DFT results

crystal, space group, case, theory, remark, result
TiTa5Al2C4, P-3m1, "neutral Ta-on-Al antisite, 48-atom cell, from the pure elements", HSE06 hybrid DFT, doubtful: it includes the strain energy of another functional's geometry, formation enthalpy 1.3 eV
NbPd6Zn, P4/mmm, -, PBEsol+DMFT, -, long-time d-shell moment in the paramagnet (maximum over sites) 0.074 μ_B; largest equal-time local magnetic moment of any d shell 1.734 μ_B
ZnN6, C2, "substitutional molybdenum on the zinc site, 12.5% Mo doping", DD-r2SCANH, -, computed widest DOS gap near the Fermi level EF 3.923 eV; computed energy gap between occupied and unoccupied states 3.923 eV; cell spin magnetic moment 2 μ_B
Y3NbO7, C2221, "neutral vacancy on the yttrium sublattice (7-fold site), 44 atoms/cell", HSE06 hybrid DFT, -, computed energy gap between occupied and unoccupied states 1.988 eV; cell spin magnetic moment 3 μ_B; maximum local spin moment 0.861 μ_B
Pb3Sn2Se4Te(11-20), R3m, film thickness 4.3 Å, HSE06 hybrid DFT, -, average nearest-neighbour interatomic distance 2.806 angstrom; film thickness (nucleus to nucleus) 2.204 angstrom; shortest nearest-neighbor distance 2.725 angstrom
Mg14CuBi, P-6m2, "substitutional manganese on the magnesium site (next to 12 Mg), 1-in-28 replacement", AM05, -, DOS within ~0.4 eV of EF 0.455 states/eV per atom; degree of spin polarisation around EF -11.18 %; cell spin magnetic moment 3.214 μ_B; maximum local spin moment 3.568 μ_B
DyCu4In, F-43m, "substitutional lutetium on the dysprosium site, 1-in-4 replacement", DFT (PBEsol), -, DOS within ~0.4 eV of EF 0.925 states/eV per atom; degree of spin polarisation around EF -74.62 %; cell spin magnetic moment 14.75 μ_B; maximum local spin moment 4.743 μ_B
InAl5N3P3, P3m1, "substitutional carbon on the nitrogen site (site 1 of 3), 1-in-12 replacement", r2SCAN meta-GGA, doubtful, energy of substitution 1.6 eV